DFT results

Formula & Space group & System & Theory & Remark & Result & experimental value \\
\hline
ordered Mg0.5Cd0.5Se & P3m1, #156 & (11-20) slab, 6.4 Å film & HSE06@PBE & - & electron affinity 3.5 eV & - \\
ordered AlP0.5As0.5 & P-4m2, #115 & neutral V_As center (site 2 of 2), 24-atom cell & PBE+D3 & doubtful & net spin moment of the cell 0.332 μB; largest spin moment on one atom 0.030 μB & - \\
NiCuAl2 & Imm2, #44 & - & LDA & doubtful: it includes the strain energy of another functional's geometry & energy of formation -0.3 eV per atom & - \\
CuPt-ordered In0.5Ga0.5As & - & Sn_Ga center, under +0.8% of biaxial strain in the (0001) plane ({111} on the underlying cubic axes), 1 in 7 & revTPSS & - & calculated gap between filled and empty levels 0.000 eV & - \\
LiF & - & (110) slab, 7.2 Å film & HSE06@PBE & - & ionization potential 8.9 eV & LiF (Fm-3m): ionisation energy = 12 eV (photoemission threshold, Eg + Ea) \\
CuRu3 & Pm-3m, #221 & (111) slab, 6.5 Å film & PBEsol & - & calculated band gap 0.0 eV & - \\
tetragonal Fe2B & - & (101) slab, 4.8 Å film & PBE & - & work function 3.9 eV & Fe2B (I4/mcm): work function = 3.3 eV \\
Mn2AlB2 MAB phase & - & (100) slab, 7.2 Å film & PET-OMat-S (machine-learned potential) & - & surface energy 3.0 J/m² & - \\
ordered Hf0.5Zr0.5H2 & C2/m, #12 & (010) slab, 3.5 Å film & LDA & doubtful: it includes the strain energy of another functional's geometry & surface energy 1.9 J/m² & - \\
AlB2N2P & Imm2 & - & MACE-MPA-0 (machine-learned potential) & without LO-TO splitting & top optical phonon 776 cm⁻¹ & - \\
In3GaAl2N6 & P3m1, #156 & C_N center (site 4 of 6), 1 in 18 & PBEsol & - & lattice constant a 3.324 Å; lattice constant c 16.43 Å; mean distance from the doped site to its 4 nearest neighbours 2.067 Å; change in volume per atom 0.509 % & - \\
RuPdGe2 & P2_1, #4 & (100) slab, 9.7 Å film & r²SCAN & - & work function 4.4 eV & - \\
ordered Mg0.5Zn0.5Br2 & C2/m, #12 & - & HSE06@PBE & - & calculated band gap 4.5 eV & - \\
Zn3In2S6 & P3m1, #156 & Li_Zn center (site 3 of 3), 1 in 9 & r²SCAN+D3(BJ) & - & lattice constant a 3.835 Å; lattice constant c 18.39 Å; mean distance from the doped site to its 4 nearest neighbours 2.373 Å; change in volume per atom 0.297 % & - \\
ordered Hf0.5Zr0.5C & R-3m, #166 & F_C center, 1 in 14 & PBE & - & density of states within about 0.4 eV of the Fermi level 0.194 states/eV per atom & - \\
GeP & - & neutral Ge vacancy (site 2 of 3) in a sheet, 36-atom cell & HSEsol & doubtful: the step to a band edge, which was taken from another method's bands, may not hold here & electron affinity 5.4 eV & - \\
CuAg3Br4 & P-43m, #215 & - & vdW-DF-cx & - & hole mass (harmonic mean over directions) 0.681 m_e; highest zone-centre vibration of the computed cell 162.2 cm⁻¹; energy of mixing from AgBr and CuBr in the F-43m structure 1.867 meV/atom & - \\
NaCl-type BaO & - & (110) slab, 11.7 Å film & r²SCAN+D3(BJ) & doubtful: it includes the strain energy of another functional's geometry & surface energy 0.9 J/m² & - \\
In3Al3P3Sb2As & Pmm2, #25 & - & PET-OMat-S (machine-learned potential) & - & longitudinal speed of sound in a polycrystal 4.625 km/s; transverse speed of sound in a polycrystal 2.571 km/s; elastic Debye temperature 285.2 K & - \\
β-Ga2O3 & C2/m & (100) surface, 11.9 Å film & PW91 & - & ionization potential 7.1 eV & - \\
ZnSnO3 & C2/m, #12 & In_Sn center, 1 in 6 & PBEsol & - & calculated widest gap near the Fermi level 1.622 eV; calculated gap between filled and empty levels 0.000 eV & ZnSnO3 (phase not stated): band gap = 3.5 eV (1e+20 carriers per cm³) \\
cubic perovskite BaSnO3 & - & Y_Ba center, 1 in 7 & vdW-DF-C09 & doubtful: it includes the strain energy of another functional's geometry & substitution energy -0.3 eV & - \\
ordered TaAs0.5P0.5 & Imm2, #44 & - & PET-OMAD-S (machine-learned potential) & without LO-TO splitting & top optical phonon 382 cm⁻¹ & - \\
SnPtS2Se2 & C2/m & sheet, 2 layers & rev-vdW-DF2 & - & cleavage energy 0.4 J/m² & - \\